Simulation summary

Q: What does r2SCAN+rVV10 give for the reaction SiCl2(g) + Cl* → SiCl3* (insertion in a surface bond) at a surface Si atom on chlorine-covered silicon (001)-2×1 surface with its in-plane lattice parameter changed by −3.0% (cell cross-section 2.22 nm² parallel to the surface) (remark: not checked against measurements)?
A: The adsorption energy prior to reaction, negative for binding is -0.29 eV and the reaction energy with the separated reactants as the zero of energy, to the product is -1.43 eV.

Task: estimate the HSE06-D3(BJ)//r2SCAN+rVV10 with a CCSD(T) cluster correction result for the etch step (*O)2SiCl2 + HF(g) → (*O)SiCl2F + *OH (HF breaking the Si-O back bond; once the site has reacted with 1 HCl) on amorphous SiO2 with a surface OH density of 4.1 nm⁻² (Si site with initial bond lengths Si-O 1.60, 1.61 Å and Si-Cl 2.02, 2.04 Å, breaking the 1.61 Å bond, 1.45 nm² cell) (remark: not checked against measurements; one patch of a glass that a learned potential made; one site of one small amorphous model; the surface is metastable, as it has a lower form).
Answer: pre-reaction adsorption energy (negative = favorable) -0.62 eV and product energy minus the sum of the isolated reactant energies -0.60 eV